1. Ga2Te2S3 in C2/m, monoclinic: SevenNet-0+D3(BJ) (machine-learned potential) (remark: doubtful: the cell and its end members may not have kept one structure) energy of mixing ΔE_mix (reference states: Ga2Te5 and Ga2S5, both in space group C2/m) -26.29 meV per atom